compound; space group; method; modulus of rigidity (G) [GPa]; Young's modulus E [GPa]; Poisson ratio; ρ_calc [g cm⁻³]; bulk modulus under hydrostatic loading [GPa]; universal anisotropic index; measured
V5Ru4Pt; P4/mmm; r2SCAN; 91.2; 241; 0.32; 10.3; 224; 0.16; -
RbSc5Te8; C2/m; r²SCAN+rVV10; 20.3; 51.0; 0.25; 5.03; 34.2; 0.30; -
Pt₅SbSc; P4/mmm, tetragonal; r2SCAN; 74.4; 198; 0.33; 15.7; 193; 0.30; -
Ba2CdAs2; Cmc21; r²SCAN+rVV10; 23.1; 58.1; 0.26; 5.53; 39.7; 0.45; -
Ca₂PdPt; P4/mmm, tetragonal; r2SCAN; 26.5; 70.7; 0.33; 7.52; 70.8; 0.41; -
Cs₂IrNa₂O₄; C2/m, monoclinic; r2SCAN; 16.0; 43.3; 0.35; 5.73; 48.1; 4.9; -
RhRu₃V₄; P4/mmm, tetragonal; r2SCAN; 84.0; 226; 0.35; 9.34; 245; 0.77; -
Au₂Zn₅; C2/c, monoclinic; r2SCAN; 17.1; 48.7; 0.42; 10.5; 102; 1.9; -
RuTh; Cmcm, orthorhombic; r2SCAN; 32.4; 89.0; 0.38; 12.4; 116; 0.87; -
Al₈YZr₃; R3m, rhombohedral; r2SCAN; 93.4; 219; 0.17; 4.40; 110; 0.02; -
Mn₂Si; I4/mmm, tetragonal; r2SCAN; 90.0; 216; 0.20; 6.38; 115; 1.6; Mn2Si (phase not stated): density 6.2 g/cm³ (288 K)
AlO₅SbSr; C2/c, monoclinic; r2SCAN; 37.7; 103; 0.36; 5.02; 120; 34; -